rhombohedral La₂SeF₄ (space group R3̄m, #166); DFT-r2SCAN; distance to the next valence band 0.00 eV
orthorhombic RuNb₃ (space group Cmcm, #63); DFT-r2SCAN; field gradient Vzz (Ru) -4.21 ×10²¹ V/m²; field gradient's asymmetry (Ru) 0.02; quadrupole coupling size (Ru) 46.8 MHz; highest NQR line (Ru) 14.0 MHz
monoclinic C₈H₈Br₂F₂ (space group P2₁/c, #14); r²SCAN+rVV10; electron effective mass 2.70 m_e
tetragonal CdTl₂GeS₄ (space group I4̄2m, #121); r²SCAN+rVV10; energy above hull 0.0 meV/atom; cohesive energy 3.37 eV/atom; density 6.14 g/cm³; formation energy with spin-orbit coupling -0.531 eV/atom
Ba3In9Bi2 (space group Immm); DFT-r2SCAN; reflectance (450 nm) 59 %; reflectance (550 nm) 59 %; reflectance (633 nm) 61 %; reflectance (650 nm) 61 %
monoclinic CuPbF₅ (space group C2/c, #15); DFT-r2SCAN; energy above hull 55 meV/atom; cohesive energy 3.64 eV/atom; density 5.65 g/cm³; formation energy with spin-orbit coupling -1.997 eV/atom
BaCa6O(PO4)4 (space group R-3m); DFT-r2SCAN; mean Bader charge (Ba) 1.71 e; mean Bader charge (Ca) 1.63 e; mean Bader charge (P) 3.87 e; mean Bader charge (O) -1.59 e
orthorhombic TaUCsO₆ (space group Imma, #74); DFT-r2SCAN; electron effective mass 29.00 m_e
tetragonal In₃Sc₂Sr (space group P4/mmm, #123); DFT-r2SCAN; absorption of a small sphere in water (400 to 700 nm) 18 μm²/μm³; absorption of a small sphere in water (700 to 1350 nm) 5.5 μm²/μm³
RbTl2Ga3F12 (space group R-3m); DFT-r2SCAN; calculated least direct gap with spin-orbit coupling 5.61 eV
trigonal K₂TeO₃ (space group P3̄, #147); DFT-r2SCAN; gap slope with pressure -12.6 meV/GPa; calculated gap slope with log volume 0.34 eV; calculated least direct gap slope with log volume -0.22 eV; hydrostatic bulk modulus 26.9 GPa
DyNi4Si (space group Cmmm); DFT-r2SCAN; interband ε2 (0.5 eV) 96; interband ε2 (0.75 eV) 64; interband ε2 (1 eV) 42; interband ε2 (1.25 eV) 34; interband ε2 (1.5 eV) 25; interband ε2 (2 eV) 17
orthorhombic Ba₆SbSe₄ (space group Cmcm, #63); r²SCAN+rVV10; electrons outside the atoms per formula unit 0.17
orthorhombic WLa₂O₆ (space group P2₁2₁2₁, #19); DFT-r2SCAN; cohesive energy with spin-orbit coupling 6.86 eV/atom
orthorhombic In₂MgCa₃ (space group Cmmm, #65); DFT-r2SCAN (remark: metallic, and in good metals electrons carry most of the heat); bulk over shear modulus 1.63; longitudinal sound speed 4.17 km/s; transverse sound speed 2.42 km/s; mean sound speed 2.68 km/s; Debye temperature 260 K; minimum lattice thermal conductivity 0.53 W/(m K)
BaSrZnGa (space group F-43m); DFT-r2SCAN; mean Bader basin volume (Ba) 29.7 Å³; mean Bader basin volume (Sr) 22.4 Å³; mean Bader basin volume (Zn) 34.3 Å³; mean Bader basin volume (Ga) 40.1 Å³